DFT results

r2SCAN run on amorphous Si0.9Al0.1O1.95 on Si (remark: a learned potential made the glass; this method failed its lab check) finished: insulator density = 2.259 g/cm³, insulator's optical permittivity = 2.162
r²SCAN+rVV10 run on P-6m2 WN(10-10) on a P-31m BaSb2O6(11-20) substrate (remark: this method failed a lab check: work of separation) finished: work of separation = 1.99 J/m²